DFT results

[r2SCAN] AgPd6Fe(110) surface (Fm-3m, no. 225): E_surf = 1.62 J/m²
[PBEsol] Cr2GeC (chromium germanium carbide) (P63/mmc, no. 194), (10-11) slab, spin-paired calculation: E_surf = 2.05 J/m²
[r2SCAN] B5O3N3(111) surface (Ama2, no. 40) (remark: may be polar): E_surf = 1.61 J/m²
[r2SCAN] PbMgBa(001) surface (P4/nmm, no. 129): E_surf = 0.29 J/m²
[r2SCAN] FeNb2(01-12) surface (P-3m1, no. 164): E_surf = 2.30 J/m²
[r2SCAN] Rh2S3 (rhodium sesquisulfide) (R-3c, no. 167), (11-26) slab: E_surf = 1.15 J/m²
[r2SCAN+rVV10] Ti6K5Te12(001) surface (Cm, no. 8): E_surf = 0.35 J/m²
[r2SCAN] Zn2Mn(111) surface (Fd-3m, no. 227): E_surf = 1.27 J/m²
[r2SCAN] FeSi (P21/c), (10-1) surface: E_surf = 1.66 J/m²
[r2SCAN] Ru2B3(20-21) surface (P63/mmc, no. 194): E_surf = 2.82 J/m²
[r2SCAN+rVV10] V2O5 (vanadium(V) oxide) (C2/m, no. 12), (001) slab: E_surf = 0.11 J/m²
[r2SCAN] rock-salt VH (Fm-3m), (111) surface: E_surf = 0.79 J/m²